Computed values

Task: estimate the r2SCAN result for hexagonal NbCrN2 (P63/mmc, #194).
Answer: ρ_calc 7.31 g/cc, energy relative to competing phases 12 meV per atom and crystal binding energy relative to isolated atoms 5.96 eV per atom

Q: What does r2SCAN give for hexagonal Zn2Sr (P6/mmm, #191)?
A: The ρ_calc is 4.84 g/cc, the energy relative to competing phases is -19 meV per atom and the electronic DOS g(EF) is 0.71 per eV per atom.

Q: What does PBEsol give for filled skutterudite Os4CeP12?
A: The average linear CTE at 300 K from full quasi-harmonic PBEsol calculations is 5.9 10⁻⁶/K and the proportion of the expansion from γ > 0 modes offset by γ < 0 modes at 300 K in PBEsol is 0.0 %.

Q: What does r2SCAN give for hexagonal In9Ni2K (P6/mmm, #191)?
A: The photon-energy span of the hyperbolic band is 0.00 eV, the metric chroma (C*) is 2, the lightness index L* is 85, the a* value is 2, the b* component in CIE L*a*b* color space is 0.00 and the lowest principal plasma energy is 3.49 eV.

Task: estimate the anisotropic Eliashberg theory in PBEsol result for Zr3InH (Pm-3m).
Answer: Tc obtained by solving the anisotropic Eliashberg equations 2.9 K

Q: What does r2SCAN give for monoclinic LiAsTe2 (C2/c, #15)?
A: The high-frequency dielectric constant ε∞ is 19.85.

Task: estimate the r²SCAN, of the electrons alone, at long wavelengths result for Rb2SiF6 (Fm-3m).
Answer: n 1.373 and birefringence 0.000
When it is measured, the refractive index is 1.3534 (at 589 nm).

Task: estimate the r2SCAN result for monoclinic TiPdSr2O6 (C2/m, #12).
Answer: formation energy -2.5 eV per atom